Calculated properties

Crystal	Space group	Method	Result
sodium yttrium chloride (NaYCl4)	P2/m	DFT-HSE06	calculated least direct gap 5.50 eV
mercury cadmium iodide (HgCd2I6)	I-42m	DFT-PBE	calculated least direct gap 2.17 eV
potassium lithium titanium sulfide (K2Li2TiS4)	Ccce	HSEsol	calculated least direct gap 3.44 eV; density 2.18 g/cm³; energy above competing phases -9 meV/atom
rubidium indium telluride (RbInTe2)	I4/mcm	DFT-HSE06	calculated least direct gap 2.19 eV
NbNS	Pmmn	r2SCAN+rVV10	calculated least direct gap 0.62 eV
cesium iron oxide (Cs2FeO3)	Cmcm	r2SCAN+U	calculated least direct gap 0.58 eV
cesium sodium aluminum fluoride (Cs2NaAlF6)	Fm-3m	DFT-HSE06	calculated least direct gap 9.08 eV; density 4.39 g/cm³; energy above competing phases 18 meV/atom
sodium manganese oxide (NaMn4O8)	P1	r2SCAN+U	calculated least direct gap 0.74 eV
AgGaSi2P4	I-4	HSEsol	calculated least direct gap 1.79 eV; density 3.88 g/cm³; energy above competing phases -6 meV/atom
NaGeO3H	P21	DFT-HSE06	calculated least direct gap 5.00 eV
LiBa3Cu2P3	P-62m	DFT-HSE06	calculated least direct gap 1.42 eV
lithium bismuth oxide (LiBiO2)	P4mm	DFT-HSE06	calculated least direct gap 2.46 eV